Calculated properties

*Mo(OH)Cl₄ + *H → *MoCl₄ + *H₂O on Mo(111) / optB88-vdW//rev-vdW-DF2 (remark: this method puts whole depositions too far uphill) / reaction energy (each species adsorbed separately): 1.11 eV
otherwise uncovered (101̄0) surface of GaN, reaction CH3* → CH2* + H* (decomposition of an adsorbed fragment; the group's H moves to a surface N atom that is three or more bonds from its site, and its C atom bonds to a surface Ga atom that is two bonds from its site) at two bonded surface atoms (Ga-CH3 and N-H), slab model with a 1.32 nm² lateral cell / rev-vdW-DF2//r²SCAN+rVV10 (remark: not checked against measurements) / reaction energy: 0.10 eV